DFT-PBEsol gives LaMnSb2 [#129] a density of 7.356 g/cm³, a mean distance to the nearest neighbour of 2.920 Å, a lattice constant a of 4.304 Å, a lattice constant c of 10.66 Å and a mean distance from the La site to its 12 nearest neighbours of 3.374 Å. DFT-r2SCAN predicts that ordered Ta0.2Nb0.8 [#12] has a density of 10.18 g/cm³, a mean distance to the nearest neighbour of 2.841 Å, a lattice constant a of 13.64 Å, a lattice constant b of 4.659 Å, a lattice constant c of 2.864 Å and a β of the conventional cell of 98.14 °. DFT-r2SCAN gives TaAsTe [#129] a density of 9.103 g/cm³, a mean distance to the nearest neighbour of 2.760 Å, a lattice constant a of 3.737 Å, a lattice constant c of 10.02 Å and a mean distance from the Te site to its 5 nearest neighbours of 3.141 Å. DFT-r2SCAN gives LaCdIn5 [P4/mmm] a density of 7.210 g/cm³, a mean distance to the nearest neighbour of 3.070 Å, a lattice constant a of 4.993 Å, a lattice constant c of 7.626 Å and a mean distance from the Cd site to its 8 nearest neighbours of 2.963 Å. r²SCAN+D3(BJ) gives Al2NP [Pmma] (remark: doubtful: the cells may differ in a second way, such as a distortion that only some of them made, so their differences needn't come from the stated change) a density of 2.916 g/cm³ and a lattice constant a of 4.928 Å. DFT-r2SCAN gives Zr2NiBiP [P63/mmc] a density of 8.386 g/cm³, a mean distance to the nearest neighbour of 2.602 Å, a lattice constant a of 3.818 Å, a lattice constant c of 15.10 Å and a mean distance from the Bi site to its 6 nearest neighbours of 3.013 Å. DFT-r2SCAN gives Co4Pt3Ni3 [P3m1] a density of 13.29 g/cm³, a mean distance to the nearest neighbour of 2.494 Å, a lattice constant a of 2.629 Å, a lattice constant c of 20.80 Å and a mean distance from the Pt site to its 12 nearest neighbours of 2.692 Å. DFT-r2SCAN gives KNbSe3 [#221] a density of 4.627 g/cm³, a mean distance to the nearest neighbour of 2.759 Å, a lattice constant a of 5.097 Å and a mean distance from the Se site to its 2 nearest neighbours of 2.548 Å. DFT-r2SCAN predicts that Zr2Hf2Ge3 [#12] has a density of 8.371 g/cm³, a mean distance to the nearest neighbour of 2.657 Å, a lattice constant a of 12.24 Å, a lattice constant b of 3.865 Å, a lattice constant c of 6.423 Å and a β of the conventional cell of 98.56 °. r²SCAN+rVV10 gives Cu2MoBr6 [R-3] a density of 5.084 g/cm³, a mean distance to the nearest neighbour of 2.370 Å, a lattice constant a of 6.565 Å, a lattice constant c of 18.44 Å and a mean distance from the Br site to its 2 nearest neighbours of 2.457 Å. DFT-r2SCAN predicts that CrNiCo4Al2 [#166] has a density of 7.395 g/cm³, a mean distance to the nearest neighbour of 2.436 Å, a lattice constant a of 3.994 Å, a lattice constant c of 19.53 Å and a mean distance from the Ni site to its 8 nearest neighbours of 2.438 Å. DFT-PBEsol gives Pd7Al [I4/mmm] a density of 11.15 g/cm³, a mean distance to the nearest neighbour of 2.701 Å, a lattice constant a of 3.861 Å, a lattice constant c of 15.42 Å and a mean distance from the Pd site to its 12 nearest neighbours of 2.733 Å. DFT-PBEsol predicts that Sc5MnPd4 [#123] (AFM, alternating (100) planes) has a density of 6.893 g/cm³ and a mean distance to the nearest neighbour of 2.786 Å. When SrCl2 (fluorite, Fm-3m) is measured, the density is 3.052 g/cm³ (300 K, X-ray). HSE06+D3 predicts that SrCl2 [#164] has a density of 2.690 g/cm³, a mean distance to the nearest neighbour of 2.905 Å, a lattice constant a of 4.416 Å and a shortest distance from Sr to another atom of 2.905 Å. rVV10 gives CI3F3Ge [#12] a density of 3.796 g/cm³, a mean distance to the nearest neighbour of 1.894 Å, a lattice constant a of 13.03 Å, a lattice constant b of 10.29 Å, a lattice constant c of 6.958 Å and a β of the conventional cell of 101.6 °. DFT-PBEsol predicts that Sb8O8Te3S [#123] has a density of 7.153 g/cm³, a mean distance to the nearest neighbour of 2.453 Å, a lattice constant a of 5.404 Å, a lattice constant c of 12.06 Å and a mean distance from the Sb site to its 4 nearest neighbours of 2.258 Å.